First-principles data

ZrMo2O8 in C2/m, No. 12, -0.8% [001] uniaxial strain | DFT-r2SCAN | CBM effective mass 1.00 m_e
orthorhombic perovskite ScVO3, +1% strain along the [010] axis, no transverse cell relaxation | Hartree-Fock | magnetization M 0.40 μB/atom
CSe2 in Pnma, No. 62 | rVV10 | enthalpy of formation 0.67 eV atom⁻¹
GaB2NAs2 in P3m1 | SOGGA | enthalpy of formation -0.20 eV atom⁻¹
RbKBa2P2 in P-4m2, No. 115 | AM05 | computed band gap 1.05 eV
MoP in P-6m2, No. 187, (11-20)-plane biaxial strain: -1% | MS1 | DOS near EF (about ±0.2 eV) 0.373 states/eV per atom | ⟨vF⟩ 6.405 10⁵ m/s | E(ε) − E(0) 4.378 meV/atom | average in-plane stress (tensile positive) -4.891 GPa
W5MoN6 in P3m1, No. 156 | MACE-MPA-0 (machine-learned potential) | min. optical phonon freq. at Γ (imag. as negative) 30.43 cm⁻¹
MnSe in P-3m1, No. 164, (0001)-plane biaxial strain: +2% | DFT-HSE06 | computed band gap 2.73 eV; vs expt.: unstrained MnSe (NaCl type, Fm-3m): band gap = 2.5 eV